Computed values

We ran r²SCAN+D3(BJ) on the (11-20) surface of MgHg3ZnTe5 in R3m (4.5 Å film) and found that its ionization energy is 5.44 eV.